Computed values

## unsupported 5-cation-layer HfO2 (-111) slab cleaved from the monoclinic P21/c phase, each surface carrying 1 added HF per 44 Å²
one-shot HSE06 on r²SCAN+rVV10 orbitals and geometries results
remark: not checked against measurements; sensitive to the arrangement of H; the k-mesh can miss a band edge
electron affinity (EA) from the bulk conduction band minimum, higher-vacuum-level face: 2.58 eV
bulk-based EA of the surface with the lower E_vac: 1.85 eV